{"formula": "MoWTaAs3", "sg": "R3, No. 146", "case": "on the lattice of TaWMoP3", "xc": "HISS+SOC", "calculated band gap E_g [eV]": 0.00}
{"formula": "Nb2YGe2", "sg": "I4/mmm, No. 139", "xc": "HSE12s", "density of states within about 0.2 eV of the Fermi energy [states/eV per atom]": 0.238}
{"formula": "CuPSe", "sg": "Pmn21, No. 31", "xc": "HSE06", "density of states within about 0.2 eV of the Fermi energy [states/eV per atom]": 0.308}
{"formula": "Ru5Nb", "sg": "P-62m, No. 189", "xc": "r²SCAN", "cell volume per atom [Å3/atom]": 14.2}